Simulation summary

According to r²SCAN+D3(BJ), C$_{5}$H$_{5}$ClIN in P2$_{1}$/m (remark: doubtful) has a m$_{h}$* (harmonic average over directions) of 3.347 mₑ.

At the DFT (r2SCAN) level, LaScAl$_{2}$O$_{6}$ in P4/mmm (at a pressure of 9 GPa) shows a m$_{h}$* (harmonic average over directions) of 0.844 mₑ.

At the TASK level, Zn$_{5}$CdB$_{2}$P$_{2}$O$_{14}$ in P1 (remark: doubtful) shows a m$_{h}$* (harmonic average over directions) of 1.934 mₑ.

At the DFT (r2SCAN) level, Na8Mo2N4SO3 in P1 (remark: doubtful) shows a m$_{h}$* (harmonic average over directions) of 6.500 mₑ.

At the DFT (PBEsol) level, Sr$_{5}$PbS$_{6}$ in P-31m shows a m$_{h}$* (harmonic average over directions) of 0.592 mₑ, a G$_{H}$ of 29.83 GPa, an E$_{Hill}$ of 75.27 GPa, an elastic stiffness c11 of 85.07 GPa and an elastic stiffness c12 of 38.09 GPa.

At the WC level, MgSnH$_{6}$ in P312 (remark: doubtful) shows a m$_{h}$* (harmonic average over directions) of 0.800 mₑ.

According to MVS, BN in R3m has a m$_{h}$* (harmonic average over directions) of 0.659 mₑ.

According to DFT (r2SCAN), orthorhombic potassium niobate (at a pressure of 2.5 GPa) (remark: doubtful) has a m$_{h}$* (harmonic average over directions) of 1.593 mₑ.